{"compound": "vanadium iridium germanide (VIrGe)", "space_group": "F4̄3m", "method": "r²SCAN", "ρ [g/cm³]": 10.76, "decomposition energy ΔEd (compound minus competing phases) [meV per atom]": -110, "energy of cohesion [eV per atom]": 5.79}